Calculations on the reaction O-H* + O-BH2* → (O)2BH* + H2 (later ligand exchange; following O-H* + BH3 → O-BH2* + H2; the grafted B is bonded to one O and one OH of the surface) on amorphous SiO2 with a surface OH density of 4.1 nm⁻² (lateral cell size 1.45 nm²) with HSE06-D3(BJ)//r2SCAN+rVV10 (remark: one patch of a glass that a learned potential made) yield a calculated E_gap (thin slab, incl. surface states, before reaction) of 6.57 eV, a vacuum-aligned highest occupied eigenvalue of the initial slab of -8.28 eV, a lowest unoccupied eigenvalue of the slab prior to the step (E_vac = 0) of -1.71 eV, a calculated HOMO–LUMO gap of the thin slab at the TS (including surface states) of 6.37 eV, a calculated thin-slab band gap including surface states after the reaction and removal of any gaseous product of 7.44 eV and a position of the slab's highest filled level on the vacuum scale following the reaction and release of any volatile product of -9.00 eV.
With HSE06-D3(BJ)//r2SCAN+rVV10, we obtain for the etch step (*N)2(*NH)SiF + H2O(g) → (*N)2SiF(OH)···*NH2 (H2O adding across the Si-N back bond (to *NH)) on amorphous Si3N4 surface with 4.3 F/nm² and 4.3 NH/nm² (at the Si initially bonded to F (1.59 Å) and three N (1.69, 1.80 and 1.84 Å), 1.16 nm² cell) (remark: one patch of a glass that a learned potential made; one site of one small amorphous model; the surface is metastable, as it has a lower form) a calculated electronic gap of the starting thin slab model, counting surface states of 4.96 eV, a pre-reaction highest occupied energy level of the slab with respect to vacuum of -6.93 eV, a vacuum-referenced lowest unoccupied eigenvalue of the slab prior to the step of -1.96 eV and a calculated HOMO–LUMO gap of the thin slab at the transition state, including surface states of 5.12 eV.